First-principles data

With r²SCAN+rVV10 with HSE06 band edges, we obtain for Fddd TiSi2(010) on Pnma SrCaGe(001) (remark: this method failed a lab check: a barrier's change between two metals on one substrate) an E_c − E_F at the interface of 0.549 eV and an E_F − E_v at the interface of 0.308 eV.
Calculations on the H-phase Ti2AlN(0001)/tetragonal AgGaS2(103) interface with r²SCAN+rVV10 with HSE06 band edges (remark: this method failed a lab check: a barrier's change between two metals on one substrate) yield an E_c − E_F at the interface of 0.701 eV and an E_F − E_v at the interface of 1.57 eV.
With r²SCAN with HSE06 band edges, we obtain for the LaSi2/Ge(110) contact an E_c − E_F at the interface of 0.658 eV and an E_F − E_v at the interface of -0.00490 eV.
With r²SCAN+rVV10 with HSE06 band edges, we obtain for the hexagonal C(0001)/scheelite-type CaZnF4(101) interface (remark: this method failed a lab check: a barrier's change between two metals on one substrate) an E_c − E_F at the interface of 2.26 eV and an E_F − E_v at the interface of 5.56 eV.
Calculations on the cubic NiMnSb(100)/orthorhombic Sr3As4(110) interface with r²SCAN+rVV10 with HSE06 band edges (remark: this method failed a lab check: a barrier's change between two metals on one substrate) yield an E_c − E_F at the interface of 0.418 eV and an E_F − E_v at the interface of 0.712 eV.
Calculations on the tetragonal Sn(101)/orthorhombic MgB7(011) interface with r²SCAN+rVV10 with HSE06 band edges (remark: this method failed a lab check: a barrier's change between two metals on one substrate) yield an E_c − E_F at the interface of 1.42 eV and an E_F − E_v at the interface of 0.737 eV.
With r²SCAN+rVV10 with HSE06 band edges, we obtain for the cubic Ir(100)/rhombohedral RbLaO2(10-14) interface (remark: this method failed a lab check: a barrier's change between two metals on one substrate) an E_c − E_F at the interface of 2.18 eV and an E_F − E_v at the interface of 2.57 eV.
With r²SCAN+rVV10 with HSE06 band edges, we obtain for the hexagonal Re(10-10)/scheelite-type CaWO4(001) interface (remark: this method failed a lab check: a barrier's change between two metals on one substrate) an E_c − E_F at the interface of 1.34 eV and an E_F − E_v at the interface of 4.24 eV.